First-principles data

* RhAgCu4 [P4/mmm]: HSE06 formation energy 0.08 eV/atom